Q: What does HSE06 give for an Al vacancy (V_Al) in w-AlN (charge 0, spin 3/2, about C3v symmetry, nucleus: N with 4 Al at 1.88 to 1.90 Å, 2.94 Å from the atom with the most spin, mean of 6 alike)?
A: The ¹⁴N A-tensor eigenvalue of smallest magnitude is 0.24 MHz, the ¹⁴N A-tensor eigenvalue of intermediate magnitude is 0.25 MHz, the largest-magnitude principal value of the ¹⁴N hyperfine tensor is 2.08 MHz and the core spin-polarisation contribution to the ¹⁴N Fermi contact term is -0.55 MHz.

Q: What does HSE06 give for a complex of a N vacancy and an interstitial H atom (V_N–H_i) in β-Si3N4 (charge -3, spin 1/2, on the N site with 3 Si at a mean 1.74 Å, about Cs symmetry, nucleus: N with 3 Si at 1.68 to 1.96 Å, 1.96 Å from the atom with the most spin, mean of 2 alike)?
A: The ¹⁴N A-tensor eigenvalue of smallest magnitude is 9.97 MHz, the ¹⁴N A-tensor eigenvalue of intermediate magnitude is 10.0 MHz, the largest-magnitude principal value of the ¹⁴N hyperfine tensor is 12.9 MHz and the core spin-polarisation contribution to the ¹⁴N Fermi contact term is -0.68 MHz.

Q: What does HSE06 give for Ga-site Cr (Cr_Ga) in wurtzite GaN (charge 0, spin 3/2, about C1 symmetry, nucleus: N with 3 Ga at 1.95 Å and 1 Cr at 1.96 Å, 1.96 Å from the atom with the most spin)?
A: The ¹⁴N A-tensor eigenvalue of smallest magnitude is -2.96 MHz, the ¹⁴N A-tensor eigenvalue of intermediate magnitude is -3.56 MHz, the largest-magnitude principal value of the ¹⁴N hyperfine tensor is -5.52 MHz and the core spin-polarisation contribution to the ¹⁴N Fermi contact term is 0.49 MHz.